{"compound": "Sr2RuO6I", "space_group": "P4/nmm", "method": "r²SCAN", "density [g/cm³]": 5.23, "energy above competing phases [meV/atom]": 297, "cohesive energy [eV/atom]": 4.41, "states at Fermi level [per eV per atom]": 0.09}
{"compound": "YNbCo", "space_group": "R-3m", "method": "r²SCAN", "density [g/cm³]": 6.02, "energy above competing phases [meV/atom]": 253, "cohesive energy [eV/atom]": 4.93, "states at Fermi level [per eV per atom]": 0.76}
{"compound": "Ni2NbSi", "space_group": "Cmcm", "method": "r²SCAN", "density [g/cm³]": 7.80, "energy above competing phases [meV/atom]": 101, "cohesive energy [eV/atom]": 5.63, "states at Fermi level [per eV per atom]": 0.79}
{"compound": "Mg3InN3", "space_group": "R-3m", "method": "r²SCAN", "density [g/cm³]": 4.21, "cohesive energy [eV/atom]": 3.78}
{"compound": "LaHfO2(AsO4)", "space_group": "P-1", "method": "r2SCAN+rVV10", "density [g/cm³]": 7.13, "energy above competing phases [meV/atom]": 28, "cohesive energy [eV/atom]": 6.49}
{"compound": "Sc3Se5", "space_group": "C2/m", "method": "r2SCAN+rVV10", "density [g/cm³]": 4.51, "energy above competing phases [meV/atom]": 110, "cohesive energy [eV/atom]": 5.01, "states at Fermi level [per eV per atom]": 0.40}
{"compound": "SrMn2Ge", "space_group": "P4/nmm", "method": "r²SCAN", "density [g/cm³]": 5.11, "energy above competing phases [meV/atom]": 37, "cohesive energy [eV/atom]": 3.43, "states at Fermi level [per eV per atom]": 0.22}
{"compound": "Cd2BeO3", "space_group": "P63/mcm", "method": "r²SCAN", "density [g/cm³]": 6.73, "energy above competing phases [meV/atom]": 150, "cohesive energy [eV/atom]": 4.09}
{"compound": "PbTiO2", "space_group": "Cmcm", "method": "r2SCAN+U+rVV10", "density [g/cm³]": 7.25, "energy above competing phases [meV/atom]": 62, "states at Fermi level [per eV per atom]": 0.19}
{"compound": "MgSn2Sb2", "space_group": "R-3m", "method": "r2SCAN+rVV10", "density [g/cm³]": 5.97, "energy above competing phases [meV/atom]": 28, "cohesive energy [eV/atom]": 3.01, "states at Fermi level [per eV per atom]": 0.19}
{"compound": "HfZrSnO6", "space_group": "P42nm", "method": "r2SCAN+rVV10", "density [g/cm³]": 7.18, "energy above competing phases [meV/atom]": 66, "cohesive energy [eV/atom]": 6.83}
{"compound": "Gd2RuO5", "space_group": "Pnma", "method": "r²SCAN", "density [g/cm³]": 7.29, "energy above competing phases [meV/atom]": 154, "cohesive energy [eV/atom]": 6.24}
{"compound": "BiGaTiS5", "space_group": "P-1", "method": "r2SCAN+rVV10", "density [g/cm³]": 4.39, "energy above competing phases [meV/atom]": 122, "cohesive energy [eV/atom]": 4.08}
{"compound": "TiMo3C4", "space_group": "R-3m", "method": "r²SCAN", "density [g/cm³]": 7.77, "energy above competing phases [meV/atom]": 59, "cohesive energy [eV/atom]": 6.85, "states at Fermi level [per eV per atom]": 0.23}
{"compound": "SbBSeS3", "space_group": "P21/c", "method": "r²SCAN", "density [g/cm³]": 3.33, "energy above competing phases [meV/atom]": 33, "cohesive energy [eV/atom]": 3.67}
{"compound": "Rb7TlGe7SiTe12", "space_group": "P1", "method": "r2SCAN+rVV10", "density [g/cm³]": 4.74, "energy above competing phases [meV/atom]": 121, "cohesive energy [eV/atom]": 3.03}
{"compound": "BeTiN2", "space_group": "I-42d", "method": "r2SCAN+rVV10", "density [g/cm³]": 3.59, "cohesive energy [eV/atom]": 5.99}
{"compound": "MgB12H9", "space_group": "C2", "method": "r²SCAN", "density [g/cm³]": 1.04, "cohesive energy [eV/atom]": 4.66}
{"compound": "RuO3", "space_group": "P21/c", "method": "r2SCAN+rVV10", "density [g/cm³]": 5.77, "energy above competing phases [meV/atom]": 130, "cohesive energy [eV/atom]": 4.63, "states at Fermi level [per eV per atom]": 0.43}
{"compound": "Th2OsS", "space_group": "Cmcm", "method": "r²SCAN", "density [g/cm³]": 12.03, "energy above competing phases [meV/atom]": 70, "cohesive energy [eV/atom]": 6.90, "states at Fermi level [per eV per atom]": 0.71}
{"compound": "As16O41", "space_group": "P1", "method": "r²SCAN", "density [g/cm³]": 4.41, "energy above competing phases [meV/atom]": 36, "cohesive energy [eV/atom]": 3.96}
{"compound": "SrCaTa2O6", "space_group": "Pmc21", "method": "r²SCAN", "density [g/cm³]": 7.69, "energy above competing phases [meV/atom]": 111, "cohesive energy [eV/atom]": 6.77, "states at Fermi level [per eV per atom]": 0.27}
{"compound": "ScBi3As4", "space_group": "P3m1", "method": "r2SCAN+rVV10", "density [g/cm³]": 7.78, "energy above competing phases [meV/atom]": 50, "cohesive energy [eV/atom]": 3.40, "states at Fermi level [per eV per atom]": 0.15}
{"compound": "NiGe6", "space_group": "P-3m1", "method": "r²SCAN", "density [g/cm³]": 5.74, "energy above competing phases [meV/atom]": 48, "cohesive energy [eV/atom]": 4.02, "states at Fermi level [per eV per atom]": 0.14}
{"compound": "In2SnO4", "space_group": "Pbca", "method": "r2SCAN+rVV10", "density [g/cm³]": 6.49, "energy above competing phases [meV/atom]": 45, "cohesive energy [eV/atom]": 4.62}
{"compound": "Ti4Si", "space_group": "P-1", "method": "r²SCAN", "density [g/cm³]": 4.45, "energy above competing phases [meV/atom]": 30, "cohesive energy [eV/atom]": 5.08, "states at Fermi level [per eV per atom]": 0.59}
{"compound": "LaSn3Si3", "space_group": "R-3", "method": "r²SCAN", "density [g/cm³]": 5.63, "cohesive energy [eV/atom]": 4.25, "states at Fermi level [per eV per atom]": 0.338}
{"compound": "Lu2RuO6", "space_group": "I4/mmm", "method": "r²SCAN", "density [g/cm³]": 8.13, "energy above competing phases [meV/atom]": 287, "cohesive energy [eV/atom]": 5.86, "states at Fermi level [per eV per atom]": 0.17}
{"compound": "Li5(B2H7)2(BH4)3", "space_group": "Cmmm", "method": "r²SCAN", "density [g/cm³]": 0.66, "energy above competing phases [meV/atom]": 32, "cohesive energy [eV/atom]": 3.23}
{"compound": "ScSi2O6", "space_group": "P21/m", "method": "r²SCAN", "density [g/cm³]": 3.00, "energy above competing phases [meV/atom]": 33, "cohesive energy [eV/atom]": 6.46}
{"compound": "SrCo2NbN3", "space_group": "Cmcm", "method": "r²SCAN", "density [g/cm³]": 5.47, "energy above competing phases [meV/atom]": 118, "cohesive energy [eV/atom]": 5.22, "states at Fermi level [per eV per atom]": 0.21}
{"compound": "LiCuMg5NiO8", "space_group": "Immm", "method": "r2SCAN+U", "density [g/cm³]": 4.32, "energy above competing phases [meV/atom]": 5}